Calculated properties

With rVV10, we obtain for CoC2N2S2 [C2/m] (remark: doubtful) a lowest optical phonon at the zone centre (negative if imaginary) of 51.36 cm⁻¹. Calculations on Ca3BAsO3 [#194] with DFT-PBEsol yield a lowest optical phonon at the zone centre (negative if imaginary) of 78.87 cm⁻¹, a mean electronic relative permittivity of 5.311, a mean lattice thermal conductivity at 300 K of 2.707 W/(m K), a lattice thermal conductivity across the c axis at 300 K of 2.583 W/(m K), a lattice thermal conductivity along the c axis at 300 K of 2.957 W/(m K) and a mean lattice thermal conductivity at 300 K with a single isotope of each element of 2.745 W/(m K). Calculations on InSnO3 [#162] with HSE06+D3(BJ) yield a lowest optical phonon at the zone centre (negative if imaginary) of 101.3 cm⁻¹. With DFT-PBEsol, we obtain for PbGeSiN4 [Imma] a lowest optical phonon at the zone centre (negative if imaginary) of 40.90 cm⁻¹ and a mean lattice thermal conductivity at 300 K with a single isotope of each element of 6.823 W/(m K). With PET-OMAD-S+D3(BJ) (machine-learned potential), we obtain for MgCdZn2S4 [#121] a lowest optical phonon at the zone centre (negative if imaginary) of 69.12 cm⁻¹. Calculations on Ba2SrSeO6 [#225] with r2SCAN+D3(BJ)-ATM yield a lowest optical phonon at the zone centre (negative if imaginary) of 67.67 cm⁻¹, a mean electronic relative permittivity of 3.822, a long-wavelength refractive index (mean over directions) of 1.955 and a birefringence (extraordinary less ordinary index) of 0.000. Calculations on TiPdNiGa [#216] with DFT (LDA) yield a lowest optical phonon at the zone centre (negative if imaginary) of 89.64 cm⁻¹. With DFT-PBEsol, we obtain for CsKZrF6 [#149] (under biaxial strain of -4.5% in the (10-10) plane, other dimensions fixed) a lowest optical phonon at the zone centre (negative if imaginary) of -37.54 cm⁻¹, a mean electronic relative permittivity of 2.039 and a long-wavelength refractive index (mean over directions) of 1.428. With r2SCAN+D3(BJ)-ATM, we obtain for TiSnO4 [I41md] a lowest optical phonon at the zone centre (negative if imaginary) of 84.83 cm⁻¹, a mean electronic relative permittivity of 5.351, a long-wavelength refractive index (mean over directions) of 2.313 and a birefringence (extraordinary less ordinary index) of 0.149. Calculations on Mg8SeSTe6 [#6] (-1% [010] uniaxial strain) with PET-MAD-S 1.6+D3(BJ) (machine-learned potential) yield a lowest optical phonon at the zone centre (negative if imaginary) of 41.70 cm⁻¹. Calculations on Au2Al2S3Se [C2] with DFT-r2SCAN yield a lowest optical phonon at the zone centre (negative if imaginary) of 37.87 cm⁻¹, a mean electronic relative permittivity of 6.464 and a long-wavelength refractive index (mean over directions) of 2.542. Calculations on Tl2HSeBr [P21/m] (-1.2% biaxial strain in the (001) plane) with DFT-r2SCAN yield a lowest optical phonon at the zone centre (negative if imaginary) of 23.03 cm⁻¹, a mean electronic relative permittivity of 6.140 and a long-wavelength refractive index (mean over directions) of 2.478. With DFT-r2SCAN, we obtain for V2Pd8NiRu [#12] a lowest optical phonon at the zone centre (negative if imaginary) of -94.08 cm⁻¹. With PET-MAD-S 1.6 (machine-learned potential), we obtain for Ta4AlGa [I422] a lowest optical phonon at the zone centre (negative if imaginary) of 81.52 cm⁻¹. Calculations on CuAgB2S2Se2 [#5] (under biaxial strain of +1.6% in the (010) plane, other dimensions fixed) with DFT-r2SCAN yield a lowest optical phonon at the zone centre (negative if imaginary) of 40.95 cm⁻¹, a mean electronic relative permittivity of 7.978 and a long-wavelength refractive index (mean over directions) of 2.825. With DFT-r2SCAN, we obtain for BaPdAsO6 [#149] a lowest optical phonon at the zone centre (negative if imaginary) of 90.69 cm⁻¹. Calculations on Hf4AsSnN2 [#187] with DFT-PBEsol yield a lowest optical phonon at the zone centre (negative if imaginary) of 68.69 cm⁻¹, a resistivity from phonons at 300 K (in the basal plane) of 13.07 μΩ cm, a resistivity from phonons at 300 K (along c) of 43.64 μΩ cm, an electron-phonon coupling constant λ of 0.319 and an electrons' mean free path at 300 K of 10.07 nm. With DFT (LDA), we obtain for VTe2 [P-3m1] (remark: doubtful) a lowest optical phonon at the zone centre (negative if imaginary) of 111.9 cm⁻¹. Calculations on CaMg2H6 [P4/mmm] (+0.8% biaxial strain in the (110) plane) with DFT-r2SCAN yield a lowest optical phonon at the zone centre (negative if imaginary) of 142.7 cm⁻¹, a mean electronic relative permittivity of 3.524 and a long-wavelength refractive index (mean over directions) of 1.877. Calculations on InGa4PSb4 [#160] with PET-OMat-S (machine-learned potential) yield a lowest optical phonon at the zone centre (negative if imaginary) of 28.89 cm⁻¹. Calculations on Ta2AlC MAX phase [#194] with PET-OMAD-S (machine-learned potential) yield a lowest optical phonon at the zone centre (negative if imaginary) of 60.32 cm⁻¹. Calculations on CoInSi [#11] (+3% equibiaxial strain in (010)) with DFT-HSE06 yield a lowest optical phonon at the zone centre (negative if imaginary) of 105.5 cm⁻¹. With PET-MAD-S 1.6 (machine-learned potential), we obtain for Pb6S3Se2Te [C2/m] a lowest optical phonon at the zone centre (negative if imaginary) of 27.58 cm⁻¹. With PET-OMAD-S (machine-learned potential), we obtain for ZnInGaTe4 [#82] a lowest optical phonon at the zone centre (negative if imaginary) of 51.96 cm⁻¹.